- LaRuIn2 (space group Cmcm): r2SCAN heat of formation -0.52 eV/atom
- lithium iron chromium oxide (Li₃FeCr₂O₆) (space group C2/m, no. 12): r2SCAN+U heat of formation -2.25 eV/atom